compound  symmetry  system  method  computed smallest direct gap [eV]  measured
ZnTiO3  P-1, #2  biaxial ε_∥ = -1%, (001) plane  HSE06  5.015  unstrained ZnTiO3 (R-3): band gap 3.1 eV
ScYSe3  P21/m  on the lattice of ScBiSe3  r²SCAN50  4.541  -